First-principles data

ordered AlP0.5As0.5 (#156), under biaxial strain of +2.4% in the (0001) plane / LDA+SOC / calculated VBM–CBM gap: 1.41 eV
Zr3Ti3Zn2Si (#189) / mBEEF (remark: doubtful: it relaxed to a cell whose proportions differ from the given one's by over 8%) / calculated VBM–CBM gap: 0.00 eV
Y2ScInN4 (P4/mmm) / HSE06 / calculated VBM–CBM gap: 0.72 eV
MgAl2O4 spinel (Fd-3m) / HSE06 / calculated VBM–CBM gap: 7.21 eV
In3Ga2Al2P7 (#160) / HSE06 / calculated VBM–CBM gap: 1.94 eV
Ta2CuRuNi2Ga2 (#21) / PBEsol / calculated VBM–CBM gap: 0.00 eV
LaNbSe4 (I41/a) / evGW@r²SCAN / calculated VBM–CBM gap: 2.08 eV
1T-HfS2 / r²SCAN+rVV10 / calculated VBM–CBM gap: 1.35 eV [measured: band gap 2.0 eV (indirect)]
TiRhCu (#15), under biaxial strain of +1.5% in the (010) plane / HSE06 / calculated VBM–CBM gap: 0.00 eV
Cd4Zn2Se5Te (#8) / RS-DDH / calculated VBM–CBM gap: 1.66 eV
Mn8CN (#225) / PBEsol (remark: doubtful) / calculated VBM–CBM gap: 0.00 eV
chalcopyrite-type ZnSiP2 / r2SCAN / calculated VBM–CBM gap: 1.57 eV [measured: band gap 2.07 eV (chalcopyrite, 298 K, pseudodirect, possibly indirect)]
InGa2AlN2As2 (#6), at p = 2 GPa / r2SCAN / calculated VBM–CBM gap: 0.00 eV
GaAlSe3 (#36) / HSE06+D3(BJ) / calculated VBM–CBM gap: 2.46 eV
TaNbMoNi (#216), using the TaNbMoRh cell parameters / PBEsol / calculated VBM–CBM gap: 0.00 eV
beta-BaZrP2O8 / HISS / calculated VBM–CBM gap: 6.69 eV
ZnAl4As4S (#160), under biaxial strain of +2.4% in the (0001) plane / HSE06 / calculated VBM–CBM gap: 2.24 eV
NbRhSi (#216), using the NbRhGe cell parameters / HSE06 / calculated VBM–CBM gap: 1.20 eV
Cs2AuCl (Cmcm) / DD-r²SCANH / calculated VBM–CBM gap: 1.86 eV
Na2H2S (#15) / HSE06 / calculated VBM–CBM gap: 4.74 eV
MgSi (#63) / HSE06 / calculated VBM–CBM gap: 0.00 eV
ZnAgAl2 (#123) / v2-sregTM / calculated VBM–CBM gap: 0.00 eV
AuSnSb (#31), using the NiSnSb cell parameters / r²SCAN+rVV10 / calculated VBM–CBM gap: 0.00 eV
SrYAgSSe2 (#63) / DD-RSH-CAM / calculated VBM–CBM gap: 2.77 eV